e + TiCl → Ti+ + Cl- + e (ion-pair production, gas phase) was studied in B2GP-PLYP-D3(BJ)//ωB97X-D3(BJ) (remark: not checked against measurements), where its thermodynamic threshold energy at 0 K equals 7.58 eV.
Within HISS, an O vacancy near the interface of amorphous HfO2 on monolayer WSe2 (1.5 Å into the amorphous HfO2 from interface 2, at a site bonded to 3 Hf) (remark: one site in one model; one charge is only metastable; the same calculation in HSE06 missed its lab check) is found to have a (+1/0) charge transition level above the VBM of monolayer WSe2 of 1.96 eV.
Within RPBE//rev-vdW-DF2, cyclo[CCHCHCHCHCH] adsorbed on Al-terminated Al3Ti(110) (remark: the same calculation in rev-vdW-DF2 missed its lab check) is found to have an E_f (vs. CH4(g), H2(g)) of 7.76 eV.
Within transition-state theory on rev-vdW-DF2//r2SCAN+rVV10, the reaction O-H* + ZrCp(NMe2)3 → O-Zr(NMe2)3* + CpH (ZrCp(NMe2)3 = (cyclopentadienyl)tris(dimethylamido)zirconium) on amorphous SiO2 with 4.1 OH/nm² (1.45 nm² cell, gas at 10 Pa) (remark: this method missed its lab check on sticking probabilities; a lower path may exist; one patch of a glass that a learned potential made; the saddle may be that of another motion; the slab has a lower form; with estimated vibrations) is found to have a log10 of the rate constant from the adsorbed state in s⁻¹ at 250 °C of -3.5.